Calculated properties

We ran DFT (r2SCAN) on RbAu4In6 (P-6m2) and found that its density of states at the Fermi energy including spin-orbit interaction is 0.30 per eV per atom.

When Li4Pt3Si (R32) is calculated with DFT (r2SCAN), the C11 is 128 GPa, the C12 is 62.7 GPa, the C13 is 61.9 GPa, the C33 is 273 GPa, the C44 is 34.4 GPa and the C14 is 8.6 GPa.